DFT results

HISS gives AuNiO2 (R-3m, no. 166) (remark: doubtful: the cell isn't fully relaxed) a V/N of 11 Å^3/atom. GGA-PBEsol predicts that ZrNb3CN3 (Amm2, no. 38) has a lowest ω_opt(Γ) (< 0 if imaginary) of 101.7 1/cm. GGA-PBEsol predicts that KLi3TiS4 (P-43m, no. 215) has a me* of 1.82 mₑ. GGA-PBEsol gives Ba2N2Te (C2/m, no. 12) (remark: without LO-TO splitting) a maximum zone-center phonon frequency (no LO-TO splitting) of 1577 1/cm.